orthorhombic Rb3VS4 [#62] | r2SCAN+rVV10 | me* (DOS) 2.9 m_e | Nc at 300 K 1.2e+20 per cm³ | gap to the next-higher conduction band 0.02 eV | hole effective mass 4.0 m_e | m*_DOS,h 3.6 m_e | Nv at 300 K 1.7e+20 per cm³
monoclinic TlInS2 | r2SCAN+rVV10 | me* (DOS) 0.28 m_e | Nc at 300 K 3.7e+18 per cm³ | gap to the next-higher conduction band 0.15 eV | hole effective mass 0.44 m_e | m*_DOS,h 0.50 m_e | Nv at 300 K 8.8e+18 per cm³
Cs2RbK3Br6 [C2/m] | r2SCAN+rVV10 | me* (DOS) 0.38 m_e | Nc at 300 K 6e+18 per cm³ | gap to the next-higher conduction band 0.74 eV | hole effective mass 3.7 m_e | m*_DOS,h 5.5 m_e | Nv at 300 K 3.2e+20 per cm³
monoclinic AcP5 [#11] | r2SCAN meta-GGA | me* (DOS) 0.58 m_e | Nc at 300 K 1.1e+19 per cm³ | gap to the next-higher conduction band 0.81 eV | hole effective mass 0.72 m_e | m*_DOS,h 0.98 m_e | Nv at 300 K 2.4e+19 per cm³
triclinic C22H28MgN2O10 [#2] | r2SCAN+rVV10 | me* (DOS) 11 m_e | Nc at 300 K 9.1e+20 per cm³ | gap to the next-higher conduction band 0.23 eV | hole effective mass 4.8 m_e | m*_DOS,h 5.9 m_e | Nv at 300 K 3.6e+20 per cm³
monoclinic BiHgOS [#5] | r2SCAN meta-GGA | me* (DOS) 0.99 m_e | Nc at 300 K 2.5e+19 per cm³ | gap to the next-higher conduction band 0.37 eV | hole effective mass 1.6 m_e | m*_DOS,h 6.7 m_e | Nv at 300 K 4.4e+20 per cm³
trigonal HgSiPH [#156] | r2SCAN+rVV10 | me* (DOS) 0.64 m_e | Nc at 300 K 1.3e+19 per cm³ | gap to the next-higher conduction band 0.52 eV | hole effective mass 0.59 m_e | m*_DOS,h 0.98 m_e | Nv at 300 K 2.4e+19 per cm³
orthorhombic Tl2VCl3F [#71] | r2SCAN+U+rVV10 | me* (DOS) 1.2 m_e | Nc at 300 K 3.2e+19 per cm³ | energy separation to the next conduction band of the same spin 0.65 eV | hole effective mass 39 m_e | m*_DOS,h 24 m_e | Nv at 300 K 2.9e+21 per cm³
tetragonal Ca8As5H [#82] | r2SCAN+rVV10 | me* (DOS) 3.7 m_e | Nc at 300 K 1.8e+20 per cm³ | gap to the next-higher conduction band 0.16 eV | hole effective mass 0.84 m_e | m*_DOS,h 1.6 m_e | Nv at 300 K 5.1e+19 per cm³
triclinic CsPa2Br8 [#2] | r2SCAN+rVV10 | me* (DOS) 8.8 m_e | Nc at 300 K 6.5e+20 per cm³ | energy separation to the next conduction band of the same spin 0.38 eV | energy offset to the CBM of the other spin channel 0.76 eV | hole effective mass 29 m_e | m*_DOS,h 9.6 m_e
Li2PdH4 [I4/mmm] | r2SCAN meta-GGA | me* (DOS) 0.58 m_e | Nc at 300 K 1.1e+19 per cm³ | hole effective mass 1.4 m_e | m*_DOS,h 3.6 m_e | Nv at 300 K 1.7e+20 per cm³ | valence-band separation Ev1 − Ev2 0.47 eV
monoclinic Ra2VCl6 [#14] | r2SCAN+U+rVV10 | me* (DOS) 0.85 m_e | Nc at 300 K 2e+19 per cm³ | energy separation to the next conduction band of the same spin 0.00 eV | hole effective mass 5.4 m_e | m*_DOS,h 5.7 m_e | Nv at 300 K 3.4e+20 per cm³
monoclinic Ba3Sc2Ge4O14 [#5] | r2SCAN meta-GGA | me* (DOS) 0.47 m_e | Nc at 300 K 8.1e+18 per cm³ | gap to the next-higher conduction band 1.63 eV | hole effective mass 20 m_e | m*_DOS,h 13 m_e | Nv at 300 K 1.2e+21 per cm³
KNaMg2Si4O10F2 [C2/m] | r2SCAN meta-GGA | me* (DOS) 0.50 m_e | Nc at 300 K 9e+18 per cm³ | gap to the next-higher conduction band 1.31 eV | hole effective mass 11 m_e | m*_DOS,h 10 m_e | Nv at 300 K 8.5e+20 per cm³
monoclinic CeCo(PO4)2 [#12] | r2SCAN+U | me* (DOS) 32 m_e | Nc at 300 K 4.5e+21 per cm³ | energy separation to the next conduction band of the same spin 0.00 eV | hole effective mass 9.0 m_e | m*_DOS,h 9.1 m_e | Nv at 300 K 6.9e+20 per cm³
monoclinic Cs3NdHo2Se6 [#12] | r2SCAN+rVV10 | me* (DOS) 1.2 m_e | Nc at 300 K 3.2e+19 per cm³ | gap to the next-higher conduction band 0.49 eV | hole effective mass 0.79 m_e | m*_DOS,h 1.4 m_e | Nv at 300 K 4.4e+19 per cm³
monoclinic CsRb2Tl3Br6 [#12] | r2SCAN+rVV10 | me* (DOS) 0.47 m_e | Nc at 300 K 8.1e+18 per cm³ | gap to the next-higher conduction band 0.56 eV | hole effective mass 2.4 m_e | m*_DOS,h 3.7 m_e | Nv at 300 K 1.8e+20 per cm³
orthorhombic Ba2Ge5N8 [#31] | r2SCAN meta-GGA | me* (DOS) 0.29 m_e | Nc at 300 K 3.9e+18 per cm³ | gap to the next-higher conduction band 0.62 eV | hole effective mass 1.6 m_e | m*_DOS,h 7.0 m_e | Nv at 300 K 4.7e+20 per cm³
rhombohedral FrK2Ag3As2 [#166] | r2SCAN+rVV10 | me* (DOS) 0.26 m_e | Nc at 300 K 3.4e+18 per cm³ | gap to the next-higher conduction band 0.86 eV | hole effective mass 0.59 m_e | m*_DOS,h 1.2 m_e | Nv at 300 K 3.1e+19 per cm³
monoclinic C4H8CdCl2N8 [#14] | r2SCAN+rVV10 | me* (DOS) 0.93 m_e | Nc at 300 K 2.3e+19 per cm³ | gap to the next-higher conduction band 0.13 eV | hole effective mass 2.7 m_e | m*_DOS,h 3.0 m_e | Nv at 300 K 1.3e+20 per cm³
monoclinic C17H8Br2O3 [#15] | r2SCAN+rVV10 | me* (DOS) 4.4 m_e | Nc at 300 K 2.3e+20 per cm³ | gap to the next-higher conduction band 0.06 eV | hole effective mass 2.9 m_e | m*_DOS,h 2.3 m_e | Nv at 300 K 8.8e+19 per cm³
monoclinic Ba2CrO5 [#12] | r2SCAN meta-GGA | me* (DOS) 12 m_e | Nc at 300 K 1.1e+21 per cm³ | gap to the next-higher conduction band 0.00 eV | hole effective mass 3.7 m_e | m*_DOS,h 5.5 m_e | Nv at 300 K 3.2e+20 per cm³
C15H20Cl2NRh [P21/m] | r2SCAN+rVV10 | me* (DOS) 6.9 m_e | Nc at 300 K 4.5e+20 per cm³ | gap to the next-higher conduction band 0.00 eV | hole effective mass 27 m_e | m*_DOS,h 15 m_e | Nv at 300 K 1.5e+21 per cm³
CsRbPb2Bi2 [Imm2] | r2SCAN+rVV10 | me* (DOS) 1.4 m_e | Nc at 300 K 4e+19 per cm³ | gap to the next-higher conduction band 0.32 eV | hole effective mass 0.30 m_e | m*_DOS,h 2.8 m_e | Nv at 300 K 1.2e+20 per cm³